compound & space group & theory & result \\
\hline
NdIr2Cd & Pmma & GGA-PBEsol & density ρ 13.09 g/cm³; average nearest-neighbor distance 2.743 Å; cell parameter a 5.265 Å; b 4.328 Å; cell length c 7.137 Å; mean distance between the Ir site and its first-shell neighbors 2.783 Å \\
In3Sb2As & I-4m2 & r²SCAN & lowest optical-branch frequency at the BZ center (negative for an imaginary mode) 40.22 cm⁻¹ \\